According to r2SCAN, CrB-type ScSi [No. 63] has a second-highest principal plasma energy divided by the highest of 0.50, an α_sol (flat surface) of 50 %, a luminous transmittance in daylight (10 nm film) of 32 %, a negative of the ratio of the real to the imaginary part of the permittivity at 633 nm of 0.00, an optical reflectance for 633 nm light of 41 % and a polarization-dependent reflectance difference (633 nm) of 7 points.
At the r2SCAN level, Fe2Co3Al [No. 65] shows a second-highest principal plasma energy divided by the highest of 0.93, an α_sol (flat surface) of 42 %, a luminous transmittance in daylight (10 nm film) of 20 %, a negative of the ratio of the real to the imaginary part of the permittivity at 300 nm of 0.59, an optical reflectance for 300 nm light of 57 % and a polarization-dependent reflectance difference (300 nm) of 1 points.
According to r2SCAN, Ti3MoGa2 [No. 65] has a second-highest principal plasma energy divided by the highest of 0.97, an α_sol (flat surface) of 44 %, a luminous transmittance in daylight (10 nm film) of 16 %, a negative of the ratio of the real to the imaginary part of the permittivity at 633 nm of 0.00, an optical reflectance for 633 nm light of 54 % and a polarization-dependent reflectance difference (633 nm) of 8 points.
According to r2SCAN, Zr5Rh2 [C2/c] has a second-highest principal plasma energy divided by the highest of 0.90, an α_sol (flat surface) of 40 %, a luminous transmittance in daylight (200 nm film) of 0.00 %, a negative of the ratio of the real to the imaginary part of the permittivity at 555 nm of 0.06, an optical reflectance for 555 nm light of 55 % and a polarization-dependent reflectance difference (555 nm) of 6 points.